tetragonal TaNbSe in P4/nmm by vdW-DF-cx -> density 10.65 g/cm³, E_hull (compound itself excluded from the hull) -6 meV per atom, DOS at the Fermi level 0.54 per eV per atom
orthorhombic Dy4RuTe in Pnma by r²SCAN -> density 9.34 g/cm³, E_hull (compound itself excluded from the hull) 10 meV per atom, DOS at the Fermi level 0.70 per eV per atom
cubic SrPd3B in Pm-3m by r²SCAN -> density 8.38 g/cm³, cohesive energy 4.52 eV atom⁻¹, DOS at the Fermi level 0.772 per eV per atom
orthorhombic TiIr2 in Cmmm by r²SCAN -> density 16.49 g/cm³, E_hull (compound itself excluded from the hull) 1 meV per atom, cohesive energy 7.16 eV atom⁻¹, DOS at the Fermi level 0.56 per eV per atom